Simulation summary

Within r2SCAN+rVV10, BuPO3H2 adsorbed on Si0.5Ge0.5(100)-(2×1), with one H on each dimer atom (not dissociated, surface concentration 0.41E14 cm-2) (remark: one random arrangement of the alloy; at best metastable, as a reacted form is lower in r2SCAN+rVV10) is found to have a min. nonbonded d(H···H), adsorbate-surface of 1.69 Å and a largest P-O bond length change, adsorbed minus free molecule of -0.013 Å.
a slab model of the orthorhombic Pca21 Hf0.5Zr0.5O2 (111) surface (free-standing, 3 cation layers) (P ∥ c, alt. Hf/Zr planes, 1×2 cell, 1 O²⁻ per 91 Å² relocated from (−) face to (+) face) was studied in one-shot HSE06 on r2SCAN+rVV10 orbitals and geometries (remark: this method missed its lab check; the k-mesh can miss a band edge), where its ionization energy from the bulk VBM at the positive polar surface equals 8.07 eV and its IE from the bulk valence band edge (P⁻ face) equals 7.91 eV.
Within HISS, interstitial Cl in amorphous In-Ga-Zn oxide (In:Ga:Zn = 1:4:1) (mean over sites, Fermi level at the conduction band minimum, against ½Cl2) (remark: a learned potential made the glass; not checked against measurements) is found to have a formation energy in charge state -1 of -1.38 eV.
The reaction O-H* + Ru(EtCp)2 → O-Ru(EtCp)* + EtCpH (Ru(EtCp)2 = bis(ethylcyclopentadienyl)ruthenium) at a full inhibitor layer of butanethiol (bound by BuSH + OH* → C4H9S* + H2O; 5.7 per nm²), less one molecule per cell, on Co native oxide surface model: wurtzite CoO(0001), 5.7 OH/nm², all bridging (1.40 nm² surface unit cell) was studied in optB88-vdW//r2SCAN+rVV10 (remark: not checked against measurements; a structure isn't fully relaxed; from a constrained structure, not a true saddle; this method nearly closes the oxide's gap), where its TS energy relative to separated reactants equals 5.01 eV, its ETS − EIS, with the adsorbed state as initial state (IS) equals 5.81 eV and its shift of the transition-state energy by the inhibitor, inhibited less uninhibited surface, each at its best site equals 4.38 eV.
An F atom (in CHF2; bonded to C; one of 2 alike) of reacted CF2 (turned into CHF2 (with H from the slab, on Si)) on Si(111), with one H on each top Si atom (coverage 0.87 per nm²) was studied in r2SCAN ΔSCF on r2SCAN+rVV10 geometries (remark: other products may be lower), where its F 1s core ionization energy (relative to the vacuum level of the surface with no adsorbate, calibrated using one experimental peak) equals 691.25 eV.
Within DD-PBE0 on HSE06 geometries, the hydrogen interstitial adjacent to a vacancy on the boron sublattice in hexagonal BN (at the measured lattice, charge -1, spin 1/2, about C2v symmetry, nucleus: N with 1 H at 1.02 Å and 2 B at 1.40 Å, 2.7 Å from the atom with the most spin) is found to have an isotropic part of the nitrogen-14 hyperfine tensor of -6.61 MHz, a ¹⁴N anisotropic hyperfine constant b (A∥ = a + 2b) of 0.30 MHz, a ¹⁴N NQCC of -0.19 MHz and a Voronoi atomic spin population ρ of -0.006 electrons.
Within r2SCAN + spin-orbit coupling + Boltzmann transport with a constant mean free path, Rb2SbBr6 (Fm-3m) (r2SCAN structure) (remark: the same calculation in r2SCAN missed its lab check; without dispersion, so weakly bound layers or chains may lie too far apart) is found to have a weak-field ordinary Hall coefficient at 295 K of -5.94 ×10⁻¹⁰ m³/C.
The reaction O-H* + Hf(NMe2)4 → O-Hf(NMe2)3* + HNMe2 (Hf(NMe2)4 = tetrakis(dimethylamido)hafnium) at a full inhibitor layer of 2,2,6,6-tetramethyl-3,5-heptanedione (enol) (bound by Hthd + OH* → C11H19O2* + H2O; 1.4 per nm²) on amorphous SiO2 with 4.1 OH per 100 Å² of surface (1.45 nm² slab cell, gas phase at 10 Pa) was studied in transition-state theory on HSE06-D3(BJ)//r2SCAN+rVV10 (remark: not checked against measurements; from a constrained structure, not a true saddle; one patch of a glass that a learned potential made; the reference layer relaxed to a lower form; the slab has a lower form; with estimated vibrations), where its lg(r_net / s⁻¹) per site, competing pathways excluded, T = 150 °C equals -10.7, its lg(r_net / s⁻¹) per site, competing pathways excluded, T = 250 °C equals -9.7 and its lg(r_net / s⁻¹) per site, competing pathways excluded, T = 350 °C equals -9.0.